DFT results

At the ωB97M-V//PBE0-D3(BJ) level, the gas-phase reaction SnCl(OH)3 → Sn(OH)3 + Cl shows a DH_298 (bond dissociation enthalpy) of 366.2 kJ mol⁻¹, a reaction Gibbs energy, ΔrG, at T = 298 K and p = 1 bar of 327 kJ mol⁻¹, a reaction Gibbs energy, ΔrG, at T = 500 K and p = 1 bar of 302 kJ mol⁻¹ and a reaction Gibbs energy, ΔrG, at T = 700 K and p = 1 bar of 276 kJ mol⁻¹.

According to ωB97M-V//PBE0-D3(BJ), the gas-phase reaction WBr → W + Br (remark: a ground state's spin is unsure) has a DH_298 (bond dissociation enthalpy) of 342.3 kJ mol⁻¹, a reaction Gibbs energy, ΔrG, at T = 298 K and p = 1 bar of 316 kJ mol⁻¹, a reaction Gibbs energy, ΔrG, at T = 500 K and p = 1 bar of 298 kJ mol⁻¹ and a reaction Gibbs energy, ΔrG, at T = 700 K and p = 1 bar of 280 kJ mol⁻¹.

According to CCSD(T)//PBE0-D3(BJ), the gas-phase reaction Cu(hfac)(NMe3) → Cu(hfac) + NMe3 (hfac: hexafluoroacetylacetonato) has a DH_298 (bond dissociation enthalpy) of 165.1 kJ mol⁻¹.

According to r²SCAN-D4//PBE0-D3(BJ), the gas-phase reaction TiCl → Ti + Cl (remark: a ground state's spin is unsure) has a DH_298 (bond dissociation enthalpy) of 492.9 kJ mol⁻¹.